## isolated slab with 8 metal-atom layers built from bulk P21/c HfO<sub>2</sub> in the (110) orientation, HF uptake: 3 per 38 Å² per face
PBEsol on r²SCAN+rVV10 geometries results
remark: not checked against measurements; sensitive to the arrangement of H
absolute electrostatic potential energy difference between the vacuum regions on either side of the slab: 0.00 eV

## Pbcn Hf<sub>0.5</sub>Zr<sub>0.5</sub>O<sub>2</sub> (100) slab in vacuum (6 cation layers), indexing cell: 4.9 × 5.7 × 5.2 Å, cation order: alternating Hf/Zr planes, H<sub>2</sub>O coverage: 2 per 30 Å² cell on each face
HSE06 on r²SCAN+rVV10 geometries results
remark: not checked against measurements; sensitive to the arrangement of H
absolute electrostatic potential energy difference between the vacuum regions on either side of the slab: 0.00 eV
ionisation energy minus that of the adsorbate-free film (taken from the bulk valence band edge, mean of both sides): -0.39 eV

## freestanding (001)-oriented tetragonal ZrO<sub>2</sub> (P42/nmc) thin film with a thickness of 8 cation layers, 2 adsorbed H<sub>2</sub>O per face per 26 Å² surface unit cell, indices based on a 3.6 × 3.6 × 5.2 Å unit cell
r²SCAN on r²SCAN+rVV10 geometries results
remark: not checked against measurements; it may have no barrier to the lower form; sensitive to the arrangement of H; only metastable
absolute electrostatic potential energy difference between the vacuum regions on either side of the slab: 0.01 eV

## freestanding corundum-type Al<sub>2</sub>O<sub>3</sub> (α phase, R-3c) nanosheet with (11-20) faces and a thickness of 6 cation layers, 1 adsorbed NH<sub>3</sub> per face per 36 Å² surface unit cell, indices based on a 4.8 × 4.8 × 13.0 Å unit cell
r²SCAN+rVV10 results
remark: not checked against measurements; sensitive to the arrangement of H
absolute electrostatic potential energy difference between the vacuum regions on either side of the slab: 0.00 eV
ionisation energy minus that of the adsorbate-free film (taken from the bulk valence band edge, mean of both sides): -2.13 eV

## unsupported ultrathin film of rutile-phase TiO<sub>2</sub> (P42/mnm) consisting of 6 cation planes parallel to (101), 2×1 slab model with a 50 Å² cross section, 2 HF added to each of its two faces
r²SCAN on r²SCAN+rVV10 geometries results
remark: not checked against measurements; sensitive to the arrangement of H
absolute electrostatic potential energy difference between the vacuum regions on either side of the slab: 0.00 eV